rutile-type TiO2 with 2 substitutional La on the Ti sublattice and 1 vacancy on the O sublattice per 8-formula-unit cell, lowest-energy configuration found, (001) film under +2% biaxial strain, space group P1, ideal rutile axes with a ≤ b, single domain, constant strain, 0 K / PBEsol (remark: the same calculation in r2SCAN+rVV10 missed its lab check; the rutile cell is partly reconstructed; the cell is polar, so this may be a frozen ferroelectric's response; r2SCAN+rVV10 missed a lab check of how strain shifts anatase's soft mode; undoped rutile TiO2 comes out much too soft) / induced out-of-plane polarisation at a field of 1 MV/cm, in the softer sense: 2.91 μC/cm² / stored energy density at an out-of-plane field of 1 MV/cm in the softer direction: 1.46 J/cm³
rs-MgO (16-f.u. supercell, 1 Mg replaced with Be), (001) film at +2% biaxial strain, space group Cm, pseudocubic axes a ≤ b, single domain at 0 K and fixed strain / LDA (remark: not checked against measurements; r2SCAN+rVV10 missed a lab check of how strain shifts anatase's soft mode; r2SCAN+rVV10 misses the rise in permittivity seen in real (Be,Mg)O films) / induced out-of-plane polarisation at a field of 1 MV/cm, in the softer sense: 0.69 μC/cm² / stored energy density at an out-of-plane field of 1 MV/cm in the softer direction: 0.35 J/cm³
rutile TiO2 with 1 Sn for Ti in 8 formula units, (110) film clamped to the lattice of IrO2, space group P1, the ideal rutile cell's axes a ≤ b, single domain at 0 K and fixed strain / r²SCAN+rVV10 with PBEsol's Born charges and ε∞ (remark: this method missed its lab check; seems to include a switch that may be irreversible; the cell is polar, so this may be a frozen ferroelectric's response; r2SCAN+rVV10 missed a lab check of how strain shifts anatase's soft mode; undoped rutile TiO2 comes out much too soft) / induced out-of-plane polarisation at a field of 1 MV/cm, in the softer sense: 31.35 μC/cm² / stored energy density at an out-of-plane field of 1 MV/cm in the softer direction: 11.15 J/cm³
rutile-type TiO2 with 2 substitutional Al on the Ti sublattice and 1 vacancy on the O sublattice per 16-formula-unit cell, lowest arrangement found, (101) film strained 50% of the way to the lattice of SnO2, space group P1, the ideal rutile cell's axes, single domain at 0 K and fixed strain / LDA (remark: the same calculation in r2SCAN+rVV10 missed its lab check; the rutile cell can't hold a distortion that may lower it; for one orientation of the dopants; seems to include a switch that may be irreversible; the cell is polar, so this may be a frozen ferroelectric's response; r2SCAN+rVV10 missed a lab check of how strain shifts anatase's soft mode; undoped rutile TiO2 comes out much too soft) / induced out-of-plane polarisation at a field of 1 MV/cm, in the softer sense: 27.80 μC/cm² / stored energy density at an out-of-plane field of 1 MV/cm in the softer direction: 4.73 J/cm³
perovskite-type SrTiO3 in which barium replaces 3 of the strontium atoms in 4 formula units, lowest arrangement found, (001) film at 0% biaxial strain, space group Pm, pseudocubic axes a ≤ b, single domain at 0 K and fixed strain / r²SCAN+rVV10 with PBEsol's Born charges and ε∞ (remark: this method missed its lab check; for one orientation of the dopants; seems to include a switch that may be irreversible; the cell is polar, so this may be a frozen ferroelectric's response; r2SCAN+rVV10 missed a lab check of how strain shifts anatase's soft mode; omits the quantum motion that keeps real SrTiO3 non-polar) / induced out-of-plane polarisation at a field of 1 MV/cm, in the softer sense: 44.00 μC/cm² / stored energy density at an out-of-plane field of 1 MV/cm in the softer direction: 4.24 J/cm³
Sn-doped anatase TiO2 (1 Sn replacing Ti per 8 f.u.), (101) film at +2% biaxial strain, space group Cm, the ideal anatase cell's axes, single domain at 0 K and fixed strain / LDA (remark: the same calculation in r2SCAN+rVV10 missed its lab check; r2SCAN+rVV10 missed a lab check of how strain shifts anatase's soft mode) / induced out-of-plane polarisation at a field of 1 MV/cm, in the softer sense: 3.30 μC/cm² / stored energy density at an out-of-plane field of 1 MV/cm in the softer direction: 1.64 J/cm³
rutile-type TiO2 with 2 substitutional Al on the Ti sublattice and 1 vacancy on the O sublattice per 8-formula-unit cell, lowest-energy arrangement identified, coherent (110) epitaxial film on RuO2, Cm, a ≤ b in the ideal rutile setting, single-domain constant-strain response at 0 K / r²SCAN+rVV10 with PBEsol's Born charges and ε∞ (remark: this method missed its lab check; the cell is polar, so this may be a frozen ferroelectric's response; r2SCAN+rVV10 missed a lab check of how strain shifts anatase's soft mode; undoped rutile TiO2 comes out much too soft) / induced out-of-plane polarisation at a field of 1 MV/cm, in the softer sense: 2.83 μC/cm² / stored energy density at an out-of-plane field of 1 MV/cm in the softer direction: 1.43 J/cm³
perovskite-type SrTiO3 in which barium replaces 3 of the strontium atoms in 4 formula units, lowest arrangement found, (110) film clamped to the lattice of SrRuO3, space group Pmm2, pseudocubic axes a ≤ b, single domain at 0 K and fixed strain / LDA (remark: the same calculation in r2SCAN+rVV10 missed its lab check; for one orientation of the dopants; seems to include a switch that may be irreversible; the cell is polar, so this may be a frozen ferroelectric's response; r2SCAN+rVV10 missed a lab check of how strain shifts anatase's soft mode; omits the quantum motion that keeps real SrTiO3 non-polar) / induced out-of-plane polarisation at a field of 1 MV/cm, in the softer sense: 51.77 μC/cm² / stored energy density at an out-of-plane field of 1 MV/cm in the softer direction: 2.95 J/cm³
perovskite-type SrTiO3, pseudomorphic (110) film on SrMoO3, P1 structure, pseudocubic setting a ≤ b, monodomain, 0 K, strain held fixed / r²SCAN+rVV10 with PBEsol's Born charges and ε∞ (remark: this method missed its lab check; seems to include a switch that may be irreversible; the cell is polar, so this may be a frozen ferroelectric's response; its symmetry isn't settled; r2SCAN+rVV10 missed a lab check of how strain shifts anatase's soft mode; omits the quantum motion that keeps real SrTiO3 non-polar) / induced out-of-plane polarisation at a field of 1 MV/cm, in the softer sense: 23.25 μC/cm² / stored energy density at an out-of-plane field of 1 MV/cm in the softer direction: 6.87 J/cm³
rutile-type TiO2 with 1 Al on the Ti sublattice and 1 F on the O sublattice per 8-formula-unit cell, lowest-energy configuration found, (110) film under -2% biaxial strain, space group Cm, ideal rutile axes with a ≤ b, single domain at 0 K and constant strain / r²SCAN+rVV10 with PBEsol's Born charges and ε∞ (remark: this method missed its lab check; the cell is polar, so this may be a frozen ferroelectric's response; r2SCAN+rVV10 missed a lab check of how strain shifts anatase's soft mode; undoped rutile TiO2 comes out much too soft) / induced out-of-plane polarisation at a field of 1 MV/cm, in the softer sense: 9.10 μC/cm² / stored energy density at an out-of-plane field of 1 MV/cm in the softer direction: 4.71 J/cm³
rs-MgO (16-f.u. supercell, 2 Mg replaced with Be), one quasi-random cell, (001) film clamped to the lattice of NbN, space group P1, pseudocubic axes a ≤ b, single domain at 0 K and fixed strain / r²SCAN+rVV10 with PBEsol's Born charges and ε∞ (remark: not checked against measurements; r2SCAN+rVV10 missed a lab check of how strain shifts anatase's soft mode; r2SCAN+rVV10 misses the rise in permittivity seen in real (Be,Mg)O films) / induced out-of-plane polarisation at a field of 1 MV/cm, in the softer sense: 0.56 μC/cm² / stored energy density at an out-of-plane field of 1 MV/cm in the softer direction: 0.28 J/cm³
rutile TiO2 with 1 Al for Ti and 1 F for O in 8 formula units, lowest arrangement found, (101) film clamped to the lattice of SnO2, space group P1, the ideal rutile cell's axes, single domain at 0 K and fixed strain / r²SCAN+rVV10 with PBEsol's Born charges and ε∞ (remark: this method missed its lab check; for one orientation of the dopants; the cell is polar, so this may be a frozen ferroelectric's response; r2SCAN+rVV10 missed a lab check of how strain shifts anatase's soft mode; undoped rutile TiO2 comes out much too soft) / induced out-of-plane polarisation at a field of 1 MV/cm, in the softer sense: 8.67 μC/cm² / stored energy density at an out-of-plane field of 1 MV/cm in the softer direction: 4.44 J/cm³